Within HISS, ZnVAlO4 in Imma is found to have a maximum spin magnetic moment on a single atom of 1.661 μ_B.

ordered HgS0.4Te0.6 in R3m was studied in Stillinger-Weber (force field) (remark: without LO-TO splitting), where its ω_max(Γ) equals 324 1/cm.

Within LDA, ordered Mg0.5Hg0.5S in P-4m2 is found to have a formation energy per atom of -0.90 eV atom⁻¹.

ScHfP2 in P4/mmm was studied in rev-vdW-DF2, where its average volume per atom equals 18.0 Å^3/atom.

scandium orthovanadate in P2/c was studied in r2SCAN+D3(BJ)-ATM, where its hole effective mass (harmonic mean over directions) equals 1.439 m₀.

Within LDA, In2Bi2Se5 in P-3m1 (remark: without LO-TO splitting) is found to have an ω_max(Γ) of 169 1/cm.

In2Ga2P3Bi in Cmm2 was studied in PBEsol, where its frequency of the lowest Γ-point optical mode (negative values denote imaginary frequencies) equals 43.81 1/cm, its lattice thermal conductivity (κ_xx + κ_yy + κ_zz)/3 at 300 K equals 9.533 W m⁻¹ K⁻¹ and its direction-averaged lattice contribution to the thermal conductivity at 300 K with every element isotopically pure equals 9.615 W m⁻¹ K⁻¹.

Within MACE-MPA-0 (machine-learned potential), MgHf3C4 in Pm-3m is found to have a compression modulus of 212 GPa.

Within SCAN+rVV10, CuH4WNS4 in I-4 (remark: doubtful) is found to have a hole effective mass (harmonic mean over directions) of 2.941 m₀.

Y3NiAl3Ge2 in P-62m was studied in PBEsol, where its room-temperature resistivity equals 41.1 uOhm cm.

Within r2SCAN, YRhAu2 in I4/mmm is found to have a ρ_calc of 13.39 g cm⁻³, a ⟨d_NN⟩ of 2.834 Å, a lattice constant a of 4.008 Å, a c of 9.043 Å and an average Rh-site bond length (12 nearest neighbors) of 2.959 Å.

CuCoZnGa in F-43m was studied in PBEsol, where its magnetic moment equals 0.09 Bohr magnetons per atom.

AgMn2InTe4 in I-42m (+0.75% biaxial strain in the (001) plane) was studied in PBEsol, where its maximum spin magnetic moment on a single atom equals 4.103 μ_B, its E_strained − E_unstrained equals 0.401 meV/atom and its ⟨σ_∥⟩ (tension positive) equals 0.278 GPa.

AsSO3F in P21/m was studied in HSE06 (remark: without LO-TO splitting), where its ω_max(Γ) equals 1063 1/cm.

Ti3Au in P4/mmm (+1% equibiaxial strain in (001)) was studied in PBEsol (remark: without LO-TO splitting), where its ω_max(Γ) equals 289 1/cm.

TiSiC2 in R3m was studied in r2SCAN, where its calculated minimum direct band gap equals 1.649 eV.

IrSbP in P21/c (+1.5% equibiaxial strain in (001)) was studied in r2SCAN, where its E_strained − E_unstrained equals 9.773 meV/atom and its ⟨σ_∥⟩ (tension positive) equals 5.415 GPa.

Ba2HoSbO6 in Fm-3m was studied in PBEsol (remark: not the ground state; without LO-TO splitting), where its ω_max(Γ) equals 745 1/cm.

RbNaAg2Te2 in P-3m1 was studied in optB88-vdW, where its average volume per atom equals 29.5 Å^3/atom.

Within MS2, ordered In0.75Ga0.25P0.5As0.5 in P3m1 is found to have an average volume per atom of 25.6 Å^3/atom.

ScZr2N3 in P-3m1 was studied in PET-OMat-S (machine-learned potential), where its elastic stiffness c44 equals 158.5 GPa, its ν_H equals 0.229, its isotropic aggregate V_P equals 8.158 km s⁻¹, its transverse acoustic velocity v_T in polycrystalline form equals 4.838 km s⁻¹ and its Debye temperature from elastic constants equals 698.3 K.

Within PET-OMAD-S+D3(BJ) (machine-learned potential), KYSSe in R3m is found to have a frequency of the lowest Γ-point optical mode (negative values denote imaginary frequencies) of 115.6 1/cm.

dialuminum triselenide in Cc (+2% equibiaxial strain in (001)) was studied in r2SCAN, where its frequency of the lowest Γ-point optical mode (negative values denote imaginary frequencies) equals 55.23 1/cm, its average ε_∞ equals 5.216 and its directionally averaged long-wavelength refractive index equals 2.284.

Within HSE06, BaPt2Ga2 in I4/mmm (lattice fixed to that of BaAu2Ga2) is found to have a calculated electronic band gap of 0.00 eV.

Within r2SCAN+D3(BJ), ZrVI6 in P-31m (remark: not the ground state) is found to have a maximum spin magnetic moment on a single atom of 2.646 μ_B.

MgTlSb in P4/nmm was studied in PET-OMAD-S (machine-learned potential), where its isotropic shear modulus μ (Hill approximation) equals 7.55 GPa, its E_Hill equals 20.95 GPa, its elastic stiffness c11 equals 51.24 GPa, its elastic stiffness c12 equals 24.93 GPa, its elastic stiffness c13 equals 23.26 GPa and its elastic stiffness c33 equals 38.55 GPa.

ordered Sr2NCl0.5I0.5 in R-3m (lattice fixed to that of Ca4N2ClI) was studied in r2SCAN, where its ⟨d_NN⟩ equals 2.653 Å and its average Sr-site bond length (3 nearest neighbors) equals 2.516 Å.

Within AM05, Pb2HgZnS4 in P3m1 is found to have an average volume per atom of 28.3 Å^3/atom.

Within LDA, RuPt in P-3m1 is found to have a formation energy per atom of 0.01 eV atom⁻¹.

Si2C3 in I-4m2 (at a pressure of 2.5 GPa) was studied in SCAN, where its average volume per atom equals 9.3 Å^3/atom.

Within PBEsol, CuAg in Pmmn (remark: without LO-TO splitting) is found to have an ω_max(Γ) of 211 1/cm.

Within HISS, VSnS3Se in Pm is found to have a magnetic moment of 0.17 Bohr magnetons per atom.